Computed values

Calculations on Br9 Cs3 Nb2 in P63/mmc with r2SCAN+rVV10 yield an electron effective mass for density of states calculations of 12 m_0, an effective density of states for electrons at T = 300 K of 9.9e+20 per cm³, a ΔE to next CB (same spin) of 0.00 eV, an effective mass (holes) of 3.9 m_0, a valence band DOS mass of 5.3 m_0 and an effective density of states in the valence band at 300 K of 3e+20 per cm³.